Calculated properties

Calculations on NaAsS$_2$ (Fdd2, No. 43) with PBEsol yield a ΔH$_f$ of -0.59 eV/atom.
With r2SCAN, we obtain for Tc2RuP4 (C2/m) a frequency of the highest optical mode at q = 0 neglecting LO–TO splitting of 456 1/cm, a min. optical phonon freq. of 171 1/cm and a phonon ω$_{rms}$ of 287 1/cm.